crystal & space group & system & theory & remark & result & measured \\
\hline
BeAl2Te4 & #82 & neutral beryllium-site vacancy (V_Be), calculated in a cell of 35 atoms & HSE06 hybrid DFT & - & calculated widest gap near the Fermi level 2.137 eV & - \\
Cd2ZnS3 & Pmn21 & neutral Cd vacancy (site 2 of 2), 24-atom cell & HSE06 hybrid DFT & doubtful: the moment doesn't fit the electron count, so bands are partly filled on this k-mesh & calculated widest gap near the Fermi level 1.562 eV; calculated gap between filled and empty levels 0.000 eV; net spin moment of the cell 1 μB; largest spin moment on one atom 0.257 μB & - \\
Sr2Mg2Sb3 & #2 & neutral strontium-site vacancy (V_Sr) (11-fold site), calculated in a cell of 28 atoms & HSE06 hybrid DFT & - & calculated widest gap near the Fermi level 0.618 eV; calculated gap between filled and empty levels 0.000 eV & - \\
α-germanium monotelluride & #160 & vanadium dopant on a germanium site, 1/16 substitution & SCAN & - & calculated widest gap near the Fermi level 0.541 eV; calculated gap between filled and empty levels 0.541 eV & undoped GeTe (R3m): optical gap = 0.8 eV (crystalline, approximate absorption edge, probably Burstein-shifted above the true gap) \\
FeSi2 (iron disilicide) & #64 & - & r2SCAN+rVV10+SOC & - & calculated widest gap near the Fermi level 0.975 eV; calculated gap between filled and empty levels 0.975 eV & band gap = 0.85 eV (β, direct) \\
Pb4SSe3 & Imm2 & neutral S vacancy, 32-atom cell & LC-ωPBE & - & calculated widest gap near the Fermi level 3.249 eV; calculated gap between filled and empty levels 3.249 eV & - \\
Ba2TlNbO6 & R-3 & neutral Tl-on-Ba antisite, 30-atom cell & HSE06 hybrid DFT & - & calculated widest gap near the Fermi level 1.146 eV; calculated gap between filled and empty levels 0.739 eV; net spin moment of the cell 1 μB; largest spin moment on one atom 0.329 μB & - \\
HfZr2S6 & #148 & niobium dopant on a hafnium site (Nb_Hf), 1/4 substitution & r2SCAN+D3(BJ) & - & calculated widest gap near the Fermi level 0.913 eV; calculated gap between filled and empty levels 0.000 eV & - \\
SrBiFeTiO6 & #146 & nitrogen dopant on an oxygen site (N_O) (next to 1 Fe and 1 Ti), 1/24 substitution & HSE06 hybrid DFT & not the ground state & calculated widest gap near the Fermi level 1.464 eV; calculated gap between filled and empty levels 1.464 eV; net spin moment of the cell 19 μB; largest spin moment on one atom 4.136 μB & - \\
cubic calcium metasilicate perovskite & - & potassium dopant on a calcium site (K_Ca), 1/7 substitution & HSE06 hybrid DFT & - & calculated widest gap near the Fermi level 5.560 eV; calculated gap between filled and empty levels 0.000 eV & - \\
ordered GaP0.2Sb0.8 & #82 & - & HSE12s & - & calculated widest gap near the Fermi level 1.188 eV; calculated gap between filled and empty levels 1.188 eV & - \\
S & P32 & - & HSE06+D3(BJ) & - & calculated widest gap near the Fermi level 3.049 eV; calculated gap between filled and empty levels 3.049 eV & S (Fddd): band gap = 2.65 eV (direct) \\
NaSc2BiO6 & #146 & neutral sodium-on-bismuth antisite (Na_Bi), calculated in a cell of 40 atoms & r2SCAN0 & doubtful & calculated widest gap near the Fermi level 1.799 eV & - \\
GeO2 & I4/m & V substituting for Ge, 12.5% V & r2SCAN50 & doubtful & calculated widest gap near the Fermi level 7.210 eV & undoped GeO2 (rutile, P42/mnm): band gap = 4.68 eV \\
NaAuPbTe2 & P-1 & neutral Te vacancy, 30-atom cell & HSE06 hybrid DFT & - & calculated widest gap near the Fermi level 1.291 eV; calculated gap between filled and empty levels 1.291 eV & - \\
TiS2 (titanium(IV) sulfide) & #141 & - & r2SCANh & - & calculated widest gap near the Fermi level 0.243 eV; calculated gap between filled and empty levels 0.243 eV & TiS2 (C6, P-3m1): optical gap = 0.7 eV (298 K, Ti1+xS2, x near 0) \\